Calculated properties

1. As substituting for Si at the (114)[1-10] symmetric tilt grain boundary in C11b WSi2, substituting for Si 1.9 Å from the boundary plane, one solute atom per 0.82 nm²: r2SCAN meta-GGA (remark: not checked against measurements) segregation energy from a substitutional site in bulk WSi2 (negative if bound) -0.68 eV
2. Al on the Si site at the coincidence interface between tetragonal WSi2(110) and Ti-terminated TiN(111), 1 solute per 0.71 nm², 4:9 surface unit cell match, twist angle 0.2°, TiN strain 1.2% and 0.4%: RPBE (remark: not checked against measurements; an idealized interface, with no sites tried inside the TiN) segregation energy from a substitutional site in bulk WSi2 (negative if bound) (most stable site) 0.06 eV